Calculated properties

[r²SCAN+rVV10] tetragonal MnPdP (space group P4/nmm) (remark: doubtful): volume = 14.9 Å^3/atom
[PBEsol] SrReF6 (space group R-3m): volume = 13.5 Å^3/atom
[SevenNet-0 (machine-learned potential)] trigonal Mg₃Zn₃Se₅Te (space group P3m1): volume = 26.3 Å^3/atom
[SevenNet-l3i5 (machine-learned potential)] orthorhombic Ag₂AsOF₅ (space group Imm2), (001) in-plane biaxial strain of +2%: volume = 18.8 Å^3/atom